{"compound": "LuAuGe", "space_group": "#186", "system": "DFT-r2SCAN optimised crystal structure", "method": "LAK + Boltzmann transport with a constant relaxation time", "remark": "the same calculation in r2SCAN missed its lab check on Hall coefficients for a constant mean free path; the mean Hall coefficient's sign depends on the scattering that is assumed", "ordinary R_H at 295 K (H ∥ a, low-field limit, negative if electron-like) [×10⁻¹⁰ m³/C]": 154, "ordinary Hall coefficient R_0 in the low-field limit (T = 295 K, H ∥ c, negative for electrons) [×10⁻¹⁰ m³/C]": 170, "ordinary Hall coefficient R_0 in the weak-field limit at 295 K, averaged over directions (negative for electron-like carriers) [×10⁻¹⁰ m³/C]": 159}
{"compound": "Mg₂Ir₅BeB₂", "space_group": "#127", "system": "DFT-r2SCAN optimised crystal structure", "method": "PBEsol + Boltzmann transport with a constant relaxation time", "remark": "the same calculation in r2SCAN missed its lab check on Hall coefficients for a constant mean free path; may not be converged; so anisotropic that a polycrystal's value can lie far from the mean", "ordinary R_H at 295 K (H ∥ a, low-field limit, negative if electron-like) [×10⁻¹⁰ m³/C]": 1.36, "ordinary Hall coefficient R_0 in the low-field limit (T = 295 K, H ∥ c, negative for electrons) [×10⁻¹⁰ m³/C]": 4.16, "ordinary Hall coefficient R_0 in the weak-field limit at 295 K, averaged over directions (negative for electron-like carriers) [×10⁻¹⁰ m³/C]": 2.29}
{"compound": "YPd₂Al", "space_group": "#194", "system": "DFT-r2SCAN optimised crystal structure", "method": "PBEsol + Boltzmann transport with a constant mean free path", "remark": "the same calculation in r2SCAN missed its lab check; the mean Hall coefficient's sign depends on the scattering that is assumed", "ordinary R_H at 295 K (H ∥ a, low-field limit, negative if electron-like) [×10⁻¹⁰ m³/C]": -0.990, "ordinary Hall coefficient R_0 in the low-field limit (T = 295 K, H ∥ c, negative for electrons) [×10⁻¹⁰ m³/C]": -0.266, "ordinary Hall coefficient R_0 in the weak-field limit at 295 K, averaged over directions (negative for electron-like carriers) [×10⁻¹⁰ m³/C]": -0.749}
{"compound": "Ta₂Be", "space_group": "#140", "system": "DFT-r2SCAN optimised crystal structure", "method": "PBEsol + Boltzmann transport with a constant mean free path", "remark": "the same calculation in r2SCAN missed its lab check", "ordinary R_H at 295 K (H ∥ a, low-field limit, negative if electron-like) [×10⁻¹⁰ m³/C]": 1.81, "ordinary Hall coefficient R_0 in the low-field limit (T = 295 K, H ∥ c, negative for electrons) [×10⁻¹⁰ m³/C]": 3.86, "ordinary Hall coefficient R_0 in the weak-field limit at 295 K, averaged over directions (negative for electron-like carriers) [×10⁻¹⁰ m³/C]": 2.49}
{"compound": "ScPtP", "space_group": "Pnma", "system": "r2SCAN structure, axes b < a < c", "method": "LAK + Boltzmann transport with a constant mean free path", "remark": "the same calculation in r2SCAN missed its lab check; its Fermi surface is small, so slight doping could change this greatly", "ordinary R_H at 295 K (H ∥ a, low-field limit, negative if electron-like) [×10⁻¹⁰ m³/C]": 59.4, "ordinary low-field Hall coefficient R_H for B ∥ b at 295 K (negative for electrons) [×10⁻¹⁰ m³/C]": 38.8, "ordinary Hall coefficient R_0 in the low-field limit (T = 295 K, H ∥ c, negative for electrons) [×10⁻¹⁰ m³/C]": -40.3, "ordinary Hall coefficient R_0 in the weak-field limit at 295 K, averaged over directions (negative for electron-like carriers) [×10⁻¹⁰ m³/C]": 19.3}
{"compound": "zvyagintsevite (Pd₃Pb)", "system": "DFT-r2SCAN optimised crystal structure", "method": "r2SCAN+SOC + Boltzmann transport with a constant mean free path", "remark": "the same calculation in r2SCAN missed its lab check", "weak-field ordinary Hall coefficient at 295 K [×10⁻¹⁰ m³/C]": 81.8}
{"compound": "ReGe₂", "space_group": "#12", "system": "relaxed using the r2SCAN functional, b the shortest axis and a the longest", "method": "PBEsol + Boltzmann transport with a constant mean free path", "remark": "the same calculation in r2SCAN missed its lab check; a component's sign depends on the scattering that is assumed; so anisotropic that a polycrystal's value can lie far from the mean", "ordinary Hall coefficient R_0 in the weak-field limit at 295 K, averaged over directions (negative for electron-like carriers) [×10⁻¹⁰ m³/C]": 3.58}
{"compound": "Lu₃Ge₄", "space_group": "#63", "system": "structure optimized with r2SCAN, axes chosen so that c > b > a", "method": "r2SCAN+SOC + Boltzmann transport with a constant relaxation time", "remark": "the same calculation in r2SCAN missed its lab check on Hall coefficients for a constant mean free path", "ordinary R_H at 295 K (H ∥ a, low-field limit, negative if electron-like) [×10⁻¹⁰ m³/C]": 5.52, "ordinary low-field Hall coefficient R_H for B ∥ b at 295 K (negative for electrons) [×10⁻¹⁰ m³/C]": 10.4, "ordinary Hall coefficient R_0 in the low-field limit (T = 295 K, H ∥ c, negative for electrons) [×10⁻¹⁰ m³/C]": 8.49, "ordinary Hall coefficient R_0 in the weak-field limit at 295 K, averaged over directions (negative for electron-like carriers) [×10⁻¹⁰ m³/C]": 8.15}
{"compound": "Pt3Bi2Se2", "space_group": "I213", "system": "r2SCAN structure", "method": "LAK + Boltzmann transport with a constant mean free path", "remark": "the same calculation in r2SCAN missed its lab check", "weak-field ordinary Hall coefficient at 295 K [×10⁻¹⁰ m³/C]": 1.85}
{"compound": "LiIrAl₂", "space_group": "#225", "system": "DFT-r2SCAN optimised crystal structure", "method": "LAK + Boltzmann transport with a constant relaxation time", "remark": "the same calculation in r2SCAN missed its lab check on Hall coefficients for a constant mean free path", "weak-field ordinary Hall coefficient at 295 K [×10⁻¹⁰ m³/C]": 0.742}
{"compound": "LiAg₂Al", "space_group": "#225", "system": "DFT-r2SCAN optimised crystal structure", "method": "PBEsol + Boltzmann transport with a constant mean free path", "remark": "the same calculation in r2SCAN missed its lab check", "weak-field ordinary Hall coefficient at 295 K [×10⁻¹⁰ m³/C]": 0.596}
{"compound": "η2-CuAl", "system": "relaxed using the r2SCAN functional, b the shortest axis and a the longest", "method": "r2SCAN + Boltzmann transport with a constant relaxation time", "remark": "this method missed its lab check on Hall coefficients for a constant mean free path", "ordinary Hall coefficient R_0 in the weak-field limit at 295 K, averaged over directions (negative for electron-like carriers) [×10⁻¹⁰ m³/C]": 0.768}